{"compound": "Ni5Ir4Ru", "space_group": "P3m1", "method": "HSE06", "density of states within about 0.2 eV of the Fermi level [states/eV per atom]": 0.437, "spin polarisation near the Fermi level [%]": -6.61, "largest spin moment on one atom [μB]": 1.243}
{"compound": "CrMnP2", "space_group": "P63/mmc", "method": "r2SCAN", "density of states within about 0.2 eV of the Fermi level [states/eV per atom]": 0.555, "spin polarisation near the Fermi level [%]": -10.40, "largest spin moment on one atom [μB]": 2.449}
{"compound": "Pt5Mn4", "space_group": "I4/mmm", "method": "LDA", "density of states within about 0.2 eV of the Fermi level [states/eV per atom]": 1.125, "spin polarisation near the Fermi level [%]": 28.62, "largest spin moment on one atom [μB]": 3.339}
{"compound": "HgSe2", "space_group": "Fm-3m", "system": "keeping the ZnSe2 lattice", "method": "HSEsol", "density of states within about 0.2 eV of the Fermi level [states/eV per atom]": 0.537, "mean Fermi velocity [10⁵ m/s]": 9.029}
{"compound": "Mg2Sc6O", "space_group": "Fm-3m", "system": "at 1.5 GPa", "method": "r2SCAN", "density of states within about 0.2 eV of the Fermi level [states/eV per atom]": 0.918}
{"compound": "Cu6HfSb", "space_group": "P4/mmm", "system": "keeping the HfNi6Sb lattice", "method": "LDA", "density of states within about 0.2 eV of the Fermi level [states/eV per atom]": 0.405}
{"compound": "Pt7Nb", "space_group": "Fm-3m", "method": "TM", "density of states within about 0.2 eV of the Fermi level [states/eV per atom]": 0.976}
{"compound": "NbCsCl3", "space_group": "P63/mmc", "system": "keeping the CsVCl3 lattice", "method": "r2SCAN", "remark": "doubtful: a missing or small moment may come from starting with too little spin, or none", "density of states within about 0.2 eV of the Fermi level [states/eV per atom]": 1.428}